Q: What does GLLB-SC give for SnSiO4 in Cc (+3% shear strain between [001] and [010])?
A: The calculated lowest direct bandgap is 6.261 eV.

Task: estimate the r2SCAN+rVV10 result for GeClBr in No. 12 (under 6 GPa pressure).
Answer: harmonic mean of the directional hole effective masses 0.769 m_e

Task: estimate the HSE result for IrNa2F6 in No. 162 (under biaxial strain of +1% in the (0001) plane).
Answer: highest spin magnetic moment among all atomic sites 0.633 μ_B, elastic strain energy 0.503 meV atom⁻¹ and average in-plane stress (tensile positive) 0.580 GPa

Q: What does MACE-MPA-0 (machine-learned potential) give for CoIrMn6 in No. 123 (remark: without LO-TO splitting)?
A: The highest optical phonon frequency at Γ is 211 cm^-1.

Task: estimate the GGA-PBEsol result for GaAlTa6 in No. 115.
Answer: formation energy -0.11 eV per atom

Task: estimate the G0W0+BSE result for Ge3Si3N8 in No. 146.
Answer: RI at 589 nm (incl. excitons) 2.173

Q: What does r²SCAN give for In3Ga5N5As3 in Pmm2?
A: The density ρ is 6.146 g/cc, the average nearest-neighbor distance ⟨d_NN⟩ is 2.167 Å, the unit-cell edge length a is 3.588 Å, the unit cell dimension b is 3.649 Å, the c-axis lattice parameter is 20.39 Å and the average distance from the N site to its 4 nearest neighbors is 2.090 Å.

Task: estimate the SG4 result for Ni9AuSn2 in P-3m1.
Answer: cell volume per atom 12.4 Å³ per atom

Q: What does DD-RSH-CAM give for C2N2Te3 in No. 62 (under 1 GPa pressure)?
A: The calculated energy gap is 2.73 eV.

Q: What does PET-OMat-S (machine-learned potential) give for AgFe2GaTe4 in Aem2 (remark: not the ground state)?
A: The Hill shear modulus is 12.38 GPa, the Young's modulus (Voigt–Reuss–Hill average) is 33.48 GPa, the highest phonon frequency at q = 0 for the cell used in the calculation is 198.9 cm^-1, the energy relative to the I-42m ordering is 10.97 meV atom⁻¹, the Poisson's ratio (Voigt–Reuss–Hill average) is 0.353 and the longitudinal acoustic velocity (polycrystalline average) is 3.137 km/s.

Task: estimate the HSE result for VMo2Se2Te4 in No. 156.
Answer: net magnetization 0.12 μB per atom

Q: What does r²SCAN give for MoCrV8 in No. 12?
A: The average DOS within approximately ±0.2 eV of the Fermi level is 1.349 states/eV per atom.

Task: estimate the HSE result for MnH12TeO9 in No. 146 (under 3 GPa pressure).
Answer: highest spin magnetic moment among all atomic sites 4.628 μ_B

Q: What does DFT-LDA give for Ni3PtFe2Co2 in No. 107 (remark: doubtful: it includes the strain energy of another functional's geometry)?
A: The formation energy is -0.01 eV per atom.

Q: What does GGA-PBEsol give for Pd5PbGe in P4/mmm?
A: The density ρ is 11.87 g/cc, the average nearest-neighbor distance ⟨d_NN⟩ is 2.585 Å, the unit-cell edge length a is 4.016 Å, the c-axis lattice parameter is 7.047 Å and the average Pd-site bond length (first coordination sphere) is 2.713 Å.

Q: What does HSE give for InHf3P in No. 63 (under uniaxial strain of +1.6% in the [010] direction)?
A: The average DOS within approximately ±0.2 eV of the Fermi level is 0.525 states/eV per atom.

Task: estimate the GGA-PBEsol result for Hg3STe2 in No. 156.
Answer: cell volume per atom 31.5 Å³ per atom

Q: What does r2SCAN+D3(BJ) give for Au2RuO5 in No. 107 (at the lattice parameters of RuCu2O5)?
A: The calculated energy gap is 0.00 eV.

Q: What does GGA-PBEsol give for CaYLi2In2 in P-3m1?
A: The average DOS within approximately ±0.2 eV of the Fermi level is 0.671 states/eV per atom.

Q: What does PBEsol+SOC give for Rb3CrTe4 in I-43m?
A: The calculated energy gap is 0.00 eV.

Task: estimate the optB88-vdW result for Sc3CdIr4Rh4Al4 in P-43m.
Answer: calculated energy gap 0.00 eV

Q: What does GGA-PBEsol give for AlCo2Fe2 in No. 166?
A: The net magnetization is 1.48 μB per atom.

Q: What does WC give for MoN in P63/mmc (-1.5% biaxial strain in the (11-20) plane)?
A: The average DOS within approximately ±0.2 eV of the Fermi level is 0.379 states/eV per atom.

Task: estimate the GGA-PBEsol result for AuRhSe2 in P63/mmc.
Answer: cell volume per atom 21.5 Å³ per atom

Q: What does GGA-PBEsol give for Ca3SeO6 in No. 148?
A: The B_0 is 120 GPa.

Q: What does r²SCAN give for Fe2BeSi in No. 123?
A: The average DOS within approximately ±0.2 eV of the Fermi level is 0.731 states/eV per atom, the mean magnitude of the group velocity on the Fermi surface is 3.580 10⁵ m/s, the spin polarisation of the electronic states near the Fermi level is -72.46 %, the highest spin magnetic moment among all atomic sites is 0.739 μ_B, the Poisson's ratio (Voigt–Reuss–Hill average) is 0.277 and the longitudinal acoustic velocity (polycrystalline average) is 7.817 km/s.

Q: What does HSE give for Ag8Ta in No. 139 (+1.6% (001) biaxial strain, out-of-plane dimension fixed)?
A: The average DOS within approximately ±0.2 eV of the Fermi level is 0.520 states/eV per atom.

Q: What does HSE give for ScSrO3 in No. 221?
A: The average DOS within approximately ±0.2 eV of the Fermi level is 0.520 states/eV per atom.

Q: What does r²SCAN give for Hf2N2O in No. 12?
A: The calculated energy gap is 2.42 eV.

Task: estimate the GGA-PBEsol result for Rh5InAl4 in P4/mmm.
Answer: formation energy -0.96 eV per atom

Q: What does r²SCAN give for PtIr3Ba2 in No. 166?
A: The unit-cell edge length a is 5.528 Å, the c-axis lattice parameter is 13.98 Å, the density ρ is 14.10 g/cc and the average nearest-neighbor distance ⟨d_NN⟩ is 2.935 Å.

Task: estimate the TPSS result for CdO in No. 216 (remark: doubtful: it includes the strain energy of another functional's geometry).
Answer: total energy per atom referenced to the wurtzite (B4) structure 14.18 meV atom⁻¹